Calculated properties

## Np<sub>2</sub>Fr<sub>2</sub>O<sub>7</sub> (C2/m)
r2SCAN shifted to the HSE06 gap results
refractive index along the b axis at 589 nm: 1.89
n(589 nm, E ⊥ ab): 1.99
refractive index at 589 nm for light polarized along a: 2.04